DFT results

With GGA-PBEsol, we obtain for the 180° domain wall on (010) in polar orthorhombic (Pca21) HfO<sub>2</sub> (with the tetragonal pattern reversed and the polar layers shifted by half a cell, at -3% biaxial strain across the polar axis) (remark: not checked against measurements) a domain-wall energy of 287.1 mJ/m², a wall-migration barrier for the entire wall advancing one step, each O staying in its own cation tetrahedron of 384.3 mJ/m² and a difference in polarization between the two sides of the wall, O staying in its cation tetrahedron of 127.2 μC/cm².